DFT results

tetragonal Nb1 Pd2 Se5 Y1 (P4/mmm)
functional: r²SCAN+rVV10
theoretical density: 7.28 g/cm³
ΔE vs. competing phases: 212 meV per atom
cohesive energy: 4.61 eV atom⁻¹
density of states at the Fermi level: 0.34 per eV per atom